Calculated properties

Q: What does r2SCAN with half a core hole give for an O atom (neighbours In at 2.09 Å (which has 5 O), In at 2.12 Å (5 O), In at 2.15 Å (4 O); 2.46 Å from the defect) at an O vacancy (charge 0; the missing O was bonded to 3 In; nearest metals In at 1.7 Å, In at 1.9 Å, In at 2.0 Å, Zn at 3.1 Å and Zn at 3.4 Å) in low-density amorphous InGaZnO$_{4}$ (4.75 g/cm³) (spectrum broadened by 1 eV, photon energies calibrated using the experimental ZnO peak) (remark: not checked against measurements; a learned potential made the glass)?
A: The O K-edge XANES peak height (absolute cross section, peak 1 of 4) is 1.04 Mb, the σ$_{abs}$ at O K-edge peak 2 of 4 is 0.81 Mb, the O K-edge NEXAFS cross section at the 3rd of 4 maxima is 0.72 Mb and the O K-edge absorption cross section at the 4th of 4 peaks is 0.69 Mb.